Simulation summary

MgBeS4 (P21/c)
functional: DFT-r2SCAN
net magnetization: 0.0 μB/atom